Computed values

Formula  Case  Functional  Remark  Result
hydroxyl-covered m-HfO<sub>2</sub>(-111) with terminal OH at 2.3/nm², bridging OH at 2.3/nm² and H<sub>2</sub>O at 2.3/nm²  surface O atom (bonded to 3 Hf, and to Zn of the adsorbate; 1.9 Å below the adsorbate-free surface's top heavy atom) beside the adsorbed product of the step O-H* + ZnEt2 → O-ZnEt* + C2H6, coverage 0.76 per nm²  r²SCAN ΔSCF on r²SCAN+rVV10 geometries  its lab check passed, but had no case like this; the product may have lower forms  E<sub>B</sub>(O 1s) (adsorbate-free surface E<sub>vac</sub> = 0, calibrated to one experimental line) 534.51 eV; oxygen 1s core-electron binding energy shift (ΔCEBE) from the same level in the substrate -0.23 eV; O 1s initial-state shift vs. the substrate line -0.24 eV; final-state contribution to the O 1s core-level shift relative to the substrate peak 0.01 eV
hydroxylated anatase TiO<sub>2</sub>(001) at a terminal OH coverage of 4.7 nm⁻²  surface O atom (bonded to H, and to C of the adsorbate; accepting an H bond from O, donating an H bond to O; 1.4 Å above the adsorbate-free surface's top heavy atom) beside reacted acetone (turned into C3H7O2 (with OH from the slab, on Ti)), coverage 0.78 per nm²  HSE06 ΔSCF on r²SCAN+rVV10 geometries  the real surface's full reconstruction is left out; other products may be lower  E<sub>B</sub>(O 1s) (adsorbate-free surface E<sub>vac</sub> = 0, calibrated to one experimental line) 538.28 eV; oxygen 1s core-electron binding energy shift (ΔCEBE) from the same level in the substrate 2.53 eV
hydroxylated MgO(111), with 13.1 bridging OH per nm²  surface O atom (bonded to W of the adsorbate; accepting an H bond from O; 2.6 Å above the adsorbate-free surface's top heavy atom) beside reacted WF6 (split into F5OW (with O from the slab, with no bond to the surface) and F (on Mg)), coverage 1.09 per nm²  HSE06 ΔSCF on r²SCAN+rVV10 geometries  its lab check passed, but had no case like this; other products may be lower  E<sub>B</sub>(O 1s) (adsorbate-free surface E<sub>vac</sub> = 0, calibrated to one experimental line) 534.27 eV; oxygen 1s core-electron binding energy shift (ΔCEBE) from the same level in the substrate 2.19 eV
bare monoclinic ZrO2(-111)  surface O atom (bonded to 3 Zr, and to Ga of the adsorbate; 0.6 Å below the adsorbate-free surface's top heavy atom) beside intact adsorbed GaMe3, coverage 0.75 per nm²  PBEsol ΔSCF on r²SCAN+rVV10 geometries  its lab check passed, but had no case like this  E<sub>B</sub>(O 1s) (adsorbate-free surface E<sub>vac</sub> = 0, calibrated to one experimental line) 535.42 eV; oxygen 1s core-electron binding energy shift (ΔCEBE) from the same level in the substrate 0.08 eV
clean Co(0001)  O atom (bonded to H and C) of intact adsorbed EtCOOH, coverage 1.19 per nm²  r²SCAN ΔSCF on r²SCAN+rVV10 geometries  its lab check passed, but had no case like this  O 1s BE (vs. E<sub>F</sub>, one-point calibration to experiment) 533.58 eV
(0001) face of wurtzite-structure ZnO after hydroxylation, carrying 5.6 OH bridges per nm²  surface O atom (bonded to 2 H and Zn; donating an H bond to O; 0.6 Å above the adsorbate-free surface's top heavy atom) beside intact adsorbed acetylacetone (enol), coverage 0.92 per nm²  PBEsol ΔSCF on r²SCAN+rVV10 geometries  the slab has an unscreened polarization field; the slab's own field lowers the top's lines by roughly 0.2 eV against the substrate's; at best metastable, as a reacted form is lower; a bond of the surface opens  E<sub>B</sub>(O 1s) (adsorbate-free surface E<sub>vac</sub> = 0, calibrated to one experimental line) 536.37 eV; oxygen 1s core-electron binding energy shift (ΔCEBE) from the same level in the substrate 2.84 eV
hydroxylated h-La<sub>2</sub>O<sub>3</sub>(0001) with 10.0 OH nm⁻²  surface O atom (bonded to 2 La, and to Zr of the adsorbate; 0.1 Å below the adsorbate-free surface's top heavy atom) beside the adsorbed product of the step O-H* + O-Zr(C5H5)(NMe2)2* → (O)2Zr(C5H5)(NMe2)* + HNMe2 (earlier: ZrCp(NMe2)3 binds at O-H and loses NMe2 as HNMe2), coverage 0.83 per nm²  r²SCAN ΔSCF on r²SCAN+rVV10 geometries  its lab check passed, but had no case like this; one of several forms of this termination; the surface is metastable, as it has a lower form; the product may have lower forms; a little less sure, as it converged slowly  E<sub>B</sub>(O 1s) (adsorbate-free surface E<sub>vac</sub> = 0, calibrated to one experimental line) 532.44 eV
MIM structure with a monoclinic HfO<sub>2</sub>(010) dielectric, TiN(001) electrodes and 7.5 × 10¹⁴ cm⁻² of excess O  added O atom (bonded to 6 Ti at 2.15 to 2.48 Å; 4.4 Å into the electrode from the electrode's outer plane) at O on N's site (4.4 Å into the electrode from the electrode's outer plane) in a stack  r²SCAN ΔSCF  atoms' shifts narrowly missed their lab check; one small model of the interface  Fermi-level-referenced O 1s binding energy (calibrated with one measured line) 530.84 eV
(010)-oriented β-Ga<sub>2</sub>O<sub>3</sub> with a hydroxylated surface (terminal OH: 5.8 × 10¹⁴ cm⁻², bridging OH: 5.8 × 10¹⁴ cm⁻²)  surface O atom (bonded to Mo of the adsorbate; accepting an H bond from O; 1.6 Å above the adsorbate-free surface's top heavy atom) beside reacted MoF6 (split into F5MoO (with O from the slab, on Ga) and F (on Ga)), coverage 0.73 per nm²  HSE06 ΔSCF on r²SCAN+rVV10 geometries  its lab check passed, but had no case like this; other products may be lower  E<sub>B</sub>(O 1s) (adsorbate-free surface E<sub>vac</sub> = 0, calibrated to one experimental line) 536.83 eV; oxygen 1s core-electron binding energy shift (ΔCEBE) from the same level in the substrate 1.07 eV
clean InP(110)  O atom (bonded to P of the surface) of adsorbed atomic O, coverage 0.68 per nm²  HSE06 ΔSCF on r²SCAN+rVV10 geometries  its lab check passed, but had no case like this  E<sub>B</sub>(O 1s) (adsorbate-free surface E<sub>vac</sub> = 0, calibrated to one experimental line) 533.81 eV
α-cristobalite SiO2(101) with 4.9 NH2 per nm²  surface O atom (bonded to 2 Si, and to Hf of the adsorbate; 1.4 Å below the adsorbate-free surface's top heavy atom) beside intact adsorbed HfCl4, coverage 0.61 per nm²  PBEsol ΔSCF on r²SCAN+rVV10 geometries  its lab check passed, but had no case like this; one of several forms of this termination; the surface is metastable, as it has a lower form  E<sub>B</sub>(O 1s) (adsorbate-free surface E<sub>vac</sub> = 0, calibrated to one experimental line) 537.05 eV; oxygen 1s core-electron binding energy shift (ΔCEBE) from the same level in the substrate 0.70 eV
Si<sub>0.5</sub>Ge<sub>0.5</sub>(100) with Si–OH and Ge–H on every dimer, alternating sides along the dimer row  surface O atom (bonded to Si, and to In of the adsorbate; level with the adsorbate-free surface's top heavy atom) beside the adsorbed product of the step O-H* + InMe3 → O-InMe2* + CH4, coverage 0.82 per nm²  HSE06 ΔSCF on r²SCAN+rVV10 geometries  its lab check passed, but had no case like this; one random arrangement of the alloy; the product may have lower forms  E<sub>B</sub>(O 1s) (adsorbate-free surface E<sub>vac</sub> = 0, calibrated to one experimental line) 534.22 eV